First-principles data

near-interfacial (V_O + Cl) defect in the a-Al2O3/bixbyite In2O3(001) heterostructure, at a depth of 2.4 Å from interface 1 in bixbyite In2O3 / HISS (remark: one site in one model; shallow levels aren't counted) / thermodynamically stable charge state for all Fermi levels in the gap of bixbyite In2O3 1 e